First-principles data

* AlN, Sb atom occupying a N lattice site (Sb(N)), charge +3, spin 3/2, about C3v symmetry, nucleus: Al with 4 N at 1.85 to 1.91 Å, 4.93 Å from the atom with the most spin, mean of 6 alike: DFT-HSE06 (remark: the ground state is unsure) ²⁷Al nuclear quadrupole coupling constant (NQCC) -5.28 MHz, asymmetry of the EFG tensor 0.59, site spin magnetisation (Voronoi-cell integration) 0.007 electrons, l = 1 component of the spin population in the atom's PAW sphere 0.004 electrons, atomic d spin population ρd (PAW sphere) 0.002 electrons
* monoclinic ZrO₂ in P2₁/c, H-Al pair (Hᵢ–Al(Zr)), charge -1, spin 1/2, about C1 symmetry, nucleus: Al with 6 O at 1.88 to 2.10 Å, part of the defect, 4.25 Å from the atom with the most spin: r2SCAN on HSE06 geometries (remark: this charge is never the stable one) ²⁷Al nuclear quadrupole coupling constant (NQCC) 5.45 MHz, site spin magnetisation (Voronoi-cell integration) 0.000 electrons
* ordered Hf₀.₅Zr₀.₅O₂ in Pc, N-Al pair (N(O)–Al(Hf)), polar orthorhombic phase, Hf and Zr in alternate (001) planes, charge -1, spin 1/2, on the O site with 2 Hf and 1 Zr at a mean 2.11 Å, about C1 symmetry, nucleus: Al with 5 O at 1.91 to 2.06 Å and 1 N at 1.97 Å, part of the defect, 1.97 Å from the atom with the most spin: r2SCAN on HSE06 geometries (remark: this charge is never the stable one) ²⁷Al nuclear quadrupole coupling constant (NQCC) -5.79 MHz, site spin magnetisation (Voronoi-cell integration) -0.005 electrons
* theta-Al2O3 in C2/m, N on O's site next to interstitial H, charge +1, spin 1/2, on the O site with 3 Al at a mean 1.79 Å, about C1 symmetry, nucleus: Al with 5 O at 1.87 to 2.03 Å and 1 N at 1.91 Å, 1.91 Å from the atom with the most spin: DD-PBE0 on HSE06 geometries (remark: this charge is never the stable one) ²⁷Al nuclear quadrupole coupling constant (NQCC) -6.72 MHz, site spin magnetisation (Voronoi-cell integration) -0.002 electrons